Computed values

Within mBJ, Be8CoIrAl2 (P-4m2) (2 + 2 superlattice) is found to have an onset energy of strong light absorption (abs. coeff. 10/μm) of 1.086 eV, an optical reflectance for 589 nm light of 49.70 %, a refractive index n (λ = 589 nm) of 4.508, an extinction coefficient k at 589 nm of 2.348, a refractive index n (λ = 193 nm) of 1.930 and an extinction coefficient k at 193 nm of 2.621. Within RPA@r2SCAN, VZnAlGa intermetallic (No. 119) (superlattice with a 1 + 1 repeat) is found to have an enthalpy of formation of -0.2 eV per atom. Within PET-MAD-S 1.6 (machine-learned potential), HgIn4SSeTe (No. 10) (superlattice with a 1 + 1 repeat) is found to have an enthalpy of formation of -0.4 eV per atom. MoCr5 (Cmmm) was studied in SevenNet-0 (machine-learned potential), where its volume per atom equals 12 Å³ per atom.